Calculated properties

At the optB86b-vdW level, Mo4Sc4B3C3 [#2] (remark: doubtful: it includes the strain energy of another functional's geometry) shows an energy of mixing from Sc2Mo2C3 and Sc2Mo2B3 in the C2/m structure of 9.699 meV/atom.